Calculated properties

According to PBE, wurtzite magnesia ([11̄00], [0001] shear strain component = +5.4%) has a static dielectric constant ε_0 of 6.1. When unstrained MgO (Fm-3m) is measured, the static permittivity is 9.8 (bulk).
At the LDA level, MoAsBr (R3m) (remark: doubtful) shows a static dielectric constant ε_0 of 22.9.
At the r2SCAN level, ordered ZnSe₀.₂₅S₀.₇₅ (P4̄3m) shows a static dielectric constant ε_0 of 8.8.
At the PBE level, KLi₆BiO₆ (R3̄m) shows a static dielectric constant ε_0 of 10.8.
At the PBEsol level, zinc-blende ZnSe (F4̄3m) (-1.5% (110) biaxial strain) (remark: doubtful) shows a static dielectric constant ε_0 of 10.1. In experiments on unstrained ZnSe (cubic, F-43m), the static permittivity is 9.1 (300 K).
At the PBEsol level, InAlP2 (P-4m2) (+1% uniaxial strain along [001], other dimensions held) shows a static dielectric constant ε_0 of 12.2.
At the LDA level, ordered MgSi₀.₅Ge₀.₅O₃ (R3) (+0.5% (0001) biaxial strain) shows a static dielectric constant ε_0 of 9.8.
According to r2SCAN, cubic diamond (carbon) (-1.5% (001) biaxial strain) has a static dielectric constant ε_0 of 5.7. In the lab, unstrained C (diamond, Fd-3m) shows a static permittivity of 5.7 (dc).
At the PBE+D3 level, AlAs (F-43m) (on the lattice of AlP) shows a static dielectric constant ε_0 of 10.5. In the lab, unstrained AlAs (F-43m) shows a static permittivity of 10.06 (300 K).
At the PBEsol level, hexagonal La2O3 (P-3m1) (+0.75% biaxial strain in the (0001) plane) shows a static dielectric constant ε_0 of 27.3. In experiments on unstrained La2O3 (P-3m1), the static permittivity is 30 (approximate value).
At the PBE level, rock-salt RbCl (Fm-3m) shows a static dielectric constant ε_0 of 5.7. In experiments on it, the static permittivity is 4.95 (B1, at 0.86 MHz).
At the PBE level, HgAl₂S₄ (Fd3̄m) (remark: doubtful) shows a static dielectric constant ε_0 of 14.9.